DFT results

Formula & Symmetry & System & Theory & Remark & Energy relative to the Pmm2 order with 60% unlike pairs [meV/atom] \\
\hline
InGaAlN₃ & P-4m2, #115 & Pmm2 order with 40% unlike pairs & DFT (PBEsol) & doubtful: a label or description may not fit the structure that was computed & 3.380 \\